Simulation summary

- Ti₂Zr₂O (space group P4/mmm): OFR2 R at 589 nm 60.21 %, refractive index at a wavelength of 589 nm 3.179, Im(ñ) at 589 nm 3.807, refractive index at a wavelength of 193 nm 1.076, Im(ñ) at 193 nm 1.853
- K₂CdSiTe₄ (space group I4̄2m): DFT-PBEsol K0 20 GPa
- ordered MoTe₁.₇₅Se₀.₂₅ (space group Cm), -3.6% biaxial strain in the (100) plane, other dimensions held: r2SCAN+rVV10 (remark: doubtful) mh* (harmonic average over directions) 0.799 m₀
- Sn₅Se₇ (space group P3̄m1): MACE-MPA-0 (machine-learned potential) (remark: doubtful: it includes the strain energy of another functional's geometry) formation enthalpy -0.38 eV atom⁻¹